DFT results

Ca$_{15}$CrCu$_{16}$O$_{32}$ (No. 12); r²SCAN+U; shear modulus of elasticity: 55 GPa; tensile modulus: 144 GPa
Tl2ZnSnTe4 (I-42m), (310) surface; r²SCAN; surface energy per unit area: 0.2 J/m^2
Na$_{2}$Pt$_{3}$Sb (No. 166); r²SCAN; volumetric mass density: 11.05 g/cm3; signed distance to the hull of all other phases (positive above): -1 meV atom⁻¹; cohesive energy per atom: 4.13 eV per atom; N(E$_{F}$): 0.32 per eV per atom
Cr$_{3}$Mg$_{2}$S$_{8}$Sc (No. 166); r²SCAN; B$_{0}$: 83 GPa
CaBi4O8 (P-1), (10-1) surface; r²SCAN; VBM depth below vacuum: 4.4 eV
C$_{3}$Hf$_{2}$Ta$_{2}$ (No. 12), chlorine in an interstitial position (Cl$_\text{i}$); r²SCAN; Cl binding energy (one added atom): -1.76 eV; relaxation volume of one Cl interstitial: 12.0 Å3; Cl-induced change in net cell magnetic moment (one atom added): 0.00 μ_B
periclase (magnesium oxide), element: O; r²SCAN+U; surface oxygen vacancy formation energy: 6.80 eV
Cs2SiS3 (C2/m); G₀W₀@r²SCAN (with r²SCAN's spin-orbit coupling added); computed direct bandgap E$_{g}$,dir (G0W0 with SOC): 5.29 eV; computed difference between the direct and fundamental band gaps (G0W0+SOC): 0.03 eV